{"formula": "interface of InxAl1−xP (x = 0.5625) with ZnxCd1−xS (x = 0.5) on a (110) Ge substrate", "xc": "HSE06 + spin-orbit coupling", "remark": "this method failed a lab check: barrier for electrons", "CBM of Zn0.5Cd0.5S relative to In0.5625Al0.4375P [eV]": -0.532}
{"formula": "interface of InxAl1−xN (x = 0.125) with InxAl1−xN (x = 0.25) on a (0001) GaN substrate", "xc": "HSE06 + spin-orbit coupling", "remark": "the electron barrier from the first layer into the second missed its lab check", "CBM of In0.25Al0.75N relative to In0.125Al0.875N [eV]": -0.641}
{"formula": "GaAs0.5625Sb0.4375/GaP0.3125Sb0.6875 on InP(001)", "xc": "HSE06 + spin-orbit coupling", "CBM of GaP0.3125Sb0.6875 relative to GaAs0.5625Sb0.4375 [eV]": 0.341, "computed band gap of GaP0.3125Sb0.6875 [eV]": 0.926}
{"formula": "InP/GaP0.3125Sb0.6875 on InP(110)", "xc": "HSE06 + spin-orbit coupling", "remark": "the electron barrier from the first layer into the second and hole barrier from the first layer into the second missed their lab checks", "CBM of GaP0.3125Sb0.6875 relative to InP [eV]": 0.450}
{"formula": "Ge/Si0.75Ge0.15625Sn0.09375 on Ge(001)", "xc": "HSE06 + spin-orbit coupling", "remark": "the electron barrier from the first layer into the second missed its lab check", "CBM of Si0.75Ge0.15625Sn0.09375 relative to Ge [eV]": -0.385, "computed band gap of Si0.75Ge0.15625Sn0.09375 [eV]": 0.714}
{"formula": "interface of Al0.125Ga0.875P0.6875Sb0.3125 with Ge on a (110) Ge substrate", "xc": "HSE06 + spin-orbit coupling", "remark": "this method failed a lab check: barrier for electrons", "CBM of Ge relative to Al0.125Ga0.875P0.6875Sb0.3125 [eV]": -0.336}
{"formula": "interface of AlP1−xSbx (x = 0.75) with GaAs1−xSbx (x = 0.875) on a (001) GaSb substrate", "xc": "HSE06 + spin-orbit coupling", "remark": "the electron barrier from the first layer into the second and hole barrier from the first layer into the second missed their lab checks", "CBM of GaAs0.125Sb0.875 relative to AlP0.25Sb0.75 [eV]": -0.325}
{"formula": "interface of Si0.875Ge0.0625Sn0.0625 with Si1−xGex (x = 0.6875) on a (001) Si0.5Ge0.5 substrate", "xc": "HSE06 + spin-orbit coupling", "remark": "the electron barrier from the first layer into the second missed its lab check", "CBM of Si0.3125Ge0.6875 relative to Si0.875Ge0.0625Sn0.0625 [eV]": 0.317}
{"formula": "interface of InxAl1−xP (x = 0.4375) with AlxGa1−xAs (x = 0.1875) on a (001) GaAs substrate", "xc": "HSE06 + spin-orbit coupling", "CBM of Al0.1875Ga0.8125As relative to In0.4375Al0.5625P [eV]": -0.023}
{"formula": "interface of GaP1−xSbx (x = 0.25) with In0.125Al0.8125Ga0.0625As0.625P0.25Sb0.125 on a (001) GaAs substrate", "xc": "HSE06 + spin-orbit coupling", "remark": "the electron barrier from the first layer into the second and hole barrier from the first layer into the second missed their lab checks", "CBM of In0.125Al0.8125Ga0.0625As0.625P0.25Sb0.125 relative to GaP0.75Sb0.25 [eV]": -0.215}
{"formula": "interface of In0.625Ga0.375As0.875Sb0.125 with Al0.625Ga0.375As0.8125Sb0.1875 on a (001) InP substrate", "xc": "HSE06 + spin-orbit coupling", "CBM of Al0.625Ga0.375As0.8125Sb0.1875 relative to In0.625Ga0.375As0.875Sb0.125 [eV]": 0.906, "computed band gap of Al0.625Ga0.375As0.8125Sb0.1875 [eV]": 1.528}
{"formula": "interface of InxGa1−xN (x = 0.25) with InxAl1−xN (x = 0.375) on a (0001) ZnO substrate", "xc": "HSE06 + spin-orbit coupling", "remark": "the electron barrier from the first layer into the second missed its lab check", "CBM of In0.375Al0.625N relative to In0.25Ga0.75N [eV]": 0.251}
{"formula": "interface of GaN with In0.25Al0.625Ga0.125N on a (0001) GaN substrate", "xc": "HSE06 + spin-orbit coupling", "remark": "the electron barrier from the first layer into the second missed its lab check", "CBM of In0.25Al0.625Ga0.125N relative to GaN [eV]": -0.067}
{"formula": "interface of In0.3125Al0.4375Ga0.25N with InxGa1−xN (x = 0.1875) on a (0001) ZnO substrate", "xc": "HSE06 + spin-orbit coupling", "remark": "the electron barrier from the first layer into the second missed its lab check", "CBM of In0.1875Ga0.8125N relative to In0.3125Al0.4375Ga0.25N [eV]": -0.119}
{"formula": "interface of GaAs with In0.5Al0.4375Ga0.0625P on a (001) GaAs substrate", "xc": "HSE06 + spin-orbit coupling", "CBM of In0.5Al0.4375Ga0.0625P relative to GaAs [eV]": 0.219}
{"formula": "interface of Si1−xGex (x = 0.5) with Si1−xGex (x = 0.625) on a (001) Si0.5Ge0.5 substrate", "xc": "HSE06 + spin-orbit coupling", "remark": "the electron barrier from the first layer into the second missed its lab check", "CBM of Si0.375Ge0.625 relative to Si0.5Ge0.5 [eV]": 0.074}
{"formula": "interface of GaN with InxAl1−xN (x = 0.25) on a (0001) Mg0.0625Zn0.9375O substrate", "xc": "HSE06 + spin-orbit coupling", "remark": "the electron barrier from the first layer into the second missed its lab check", "CBM of In0.25Al0.75N relative to GaN [eV]": 0.110}
{"formula": "interface of InAs1−xSbx (x = 0.125) with InP1−xSbx (x = 0.3125) on a (001) InAs0.875Sb0.125 substrate", "xc": "HSE06 + spin-orbit coupling", "CBM of InP0.6875Sb0.3125 relative to InAs0.875Sb0.125 [eV]": 0.418, "computed band gap of InP0.6875Sb0.3125 [eV]": 0.530}
{"formula": "interface of GaSb with InP1−xSbx (x = 0.3125) on a (001) GaSb substrate", "xc": "HSE06 + spin-orbit coupling", "CBM of InP0.6875Sb0.3125 relative to GaSb [eV]": -0.437, "computed band gap of InP0.6875Sb0.3125 [eV]": 0.573}
{"formula": "interface of Al0.1875Ga0.8125As0.5625Sb0.4375 with In0.0625Ga0.9375P0.5Sb0.5 on a (001) GaAs substrate", "xc": "HSE06 + spin-orbit coupling", "remark": "the electron barrier from the first layer into the second and hole barrier from the first layer into the second missed their lab checks", "CBM of In0.0625Ga0.9375P0.5Sb0.5 relative to Al0.1875Ga0.8125As0.5625Sb0.4375 [eV]": -0.013}
{"formula": "In0.125Al0.375Ga0.5N/In0.3125Al0.4375Ga0.25N on GaN(0001)", "xc": "HSE06 + spin-orbit coupling", "remark": "the electron barrier from the first layer into the second missed its lab check", "CBM of In0.3125Al0.4375Ga0.25N relative to In0.125Al0.375Ga0.5N [eV]": -0.459}
{"formula": "In0.375Al0.25Ga0.375P/In0.25Al0.75As0.9375P0.0625 on GaAs(001)", "xc": "HSE06 + spin-orbit coupling", "CBM of In0.25Al0.75As0.9375P0.0625 relative to In0.375Al0.25Ga0.375P [eV]": -0.114}
{"formula": "InAs/In0.25Al0.4375Ga0.3125As0.3125Sb0.6875 on InAs(001)", "xc": "HSE06 + spin-orbit coupling", "CBM of In0.25Al0.4375Ga0.3125As0.3125Sb0.6875 relative to InAs [eV]": 0.997, "computed band gap of In0.25Al0.4375Ga0.3125As0.3125Sb0.6875 [eV]": 0.996}
{"formula": "interface of InxGa1−xAs (x = 0.3125) with InxGa1−xAs (x = 0.5) on a (001) InP substrate", "xc": "HSE06 + spin-orbit coupling", "CBM of In0.5Ga0.5As relative to In0.3125Ga0.6875As [eV]": -0.081}
{"formula": "interface of GaSb with In0.125Al0.875As0.25Sb0.75 on a (001) GaSb substrate", "xc": "HSE06 + spin-orbit coupling", "CBM of In0.125Al0.875As0.25Sb0.75 relative to GaSb [eV]": 0.403}
{"formula": "interface of Si1−xSnx (x = 0.09375) with Si1−xGex (x = 0.40625) on a (001) Si0.25Ge0.75 substrate", "xc": "HSE06 + spin-orbit coupling", "remark": "the electron barrier from the first layer into the second missed its lab check", "CBM of Si0.59375Ge0.40625 relative to Si0.90625Sn0.09375 [eV]": 0.124, "VBM of Si0.90625Sn0.09375 relative to Si0.59375Ge0.40625 [eV]": -0.142, "computed band gap of Si0.90625Sn0.09375 [eV]": 0.804}
{"formula": "interface of AlP1−xSbx (x = 0.25) with GaAs on a (001) GaAs substrate", "xc": "HSE06 + spin-orbit coupling", "remark": "the electron barrier from the first layer into the second and hole barrier from the first layer into the second missed their lab checks", "CBM of GaAs relative to AlP0.75Sb0.25 [eV]": 0.105}
{"formula": "interface of InxAl1−xAs (x = 0.4375) with InxAl1−xP (x = 0.4375) on a (001) In0.875Ga0.125P substrate", "xc": "HSE06 + spin-orbit coupling", "CBM of In0.4375Al0.5625P relative to In0.4375Al0.5625As [eV]": -0.009}
{"formula": "Si0.46875Ge0.40625Sn0.125/Ge on Ge(001)", "xc": "HSE06 + spin-orbit coupling", "remark": "the electron barrier from the first layer into the second missed its lab check", "CBM of Ge relative to Si0.46875Ge0.40625Sn0.125 [eV]": 0.062, "VBM of Si0.46875Ge0.40625Sn0.125 relative to Ge [eV]": -0.229, "computed band gap of Si0.46875Ge0.40625Sn0.125 [eV]": 0.882}
{"formula": "interface of In0.375Al0.5625Ga0.0625P with GaAs on a (001) Al0.3125Ga0.6875As substrate", "xc": "HSE06 + spin-orbit coupling", "CBM of GaAs relative to In0.375Al0.5625Ga0.0625P [eV]": -0.122}